* La2PtGa [P21/m], (010) surface, 8.6 Å film: GGA-PBEsol density of states within about 0.2 eV of the Fermi level 1.078 states/eV per atom
* ordered CdS$_{0.5}$Se$_{0.5}$ [I2$_{1}$2$_{1}$2$_{1}$, orthorhombic], neutral sulfur vacancy defect (Vac$_{S}$) (site 1 of 2), 32-atom simulation cell: r2SCAN+rVV10 computed widest gap near the Fermi level 1.607 eV, computed gap between filled and empty levels 1.607 eV
* InAl3AsSb3 [Cm], (010) surface, 10.8 Å film: GGA-PBEsol electron affinity 4.36 eV
* MgNiSi [P4/nmm], (100) surface, 7.7 Å film: WC surface energy 1.47 J/m2
* (010) Zn$_{2}$NiPt$_{6}$ surface [Fmmm, orthorhombic], 11.2 Å thin film: GGA-PBEsol work function 5.66 eV
* (001) AgSbS$_{2}$ surface [P2/c, monoclinic], 10.8 Å thin film: HSE computed band gap 2.11 eV; vs lab value: bulk AgSbS2 (phase not stated): band gap = 1.72 eV
* (110) MoWTa$_{3}$ surface [C2/m, monoclinic], 8.6 Å thin film: r²SCAN mean distance to the nearest neighbour 2.639 Å, distance between the film's outermost nuclei 7.328 Å, shortest distance between two atoms 2.559 Å
* (100) ordered Rb$_{0.5}$Li$_{0.5}$Br surface [Immm, orthorhombic], 10.7 Å thin film: r2SCAN+D3(BJ) electron affinity 1.44 eV
* Cu2NiSnO4 [P2/m], Mg substituting for Cu (site 1 of 2), 1 in 8: PBEsol+DMFT largest lasting moment of a d shell in the paramagnet 1.895 μB, largest instantaneous moment of a d shell 1.926 μB
* Ni$_{2}$Co$_{3}$ [R$\bar{3}$m, rhombohedral]: GGA-PBEsol transverse speed of sound in a polycrystal 3.547 km/s, elastic Debye temperature 539.6 K
* Zn$_{2}$RuHf$_{3}$ [P4/mmm, tetragonal]: GGA-PBEsol elastic constant C33 179.4 GPa, elastic constant C44 81.77 GPa, Poisson's ratio (Hill average) 0.310, longitudinal speed of sound in a polycrystal 4.350 km/s, transverse speed of sound in a polycrystal 2.283 km/s, elastic Debye temperature 295.5 K
* (010) Ni$_{2}$La$_{3}$Si$_{3}$ surface [Cmcm, orthorhombic], 10.9 Å thin film: N12 (remark: doubtful: it includes the strain energy of another functional's geometry) surface energy 1.00 J/m2